Computed values

PBEsol on r²SCAN+rVV10 geometries predicts that an M-phase (P21/c) Hf$_{0.5}$Zr$_{0.5}$O$_{2}$ (011) film with 8 layers of metal ions and vacuum on both sides (Hf and Zr in alternate planes, with 3 H2O taken up on each face per 38 Å² cell) (remark: not checked against measurements) has an energy with respect to the bulk monoclinic (P21/c) phase and isolated H$_{2}$O at 0 K of -76.0 meV per cation.

r²SCAN on r²SCAN+rVV10 geometries gives an M-phase (P21/c) HfO$_{2}$ (010) film with 6 layers of metal ions and vacuum on both sides (with 1 H2O taken up on each face per 26 Å² cell) (remark: not checked against measurements) an energy with respect to the bulk monoclinic (P21/c) phase and isolated H$_{2}$O at 0 K of 187.8 meV per cation.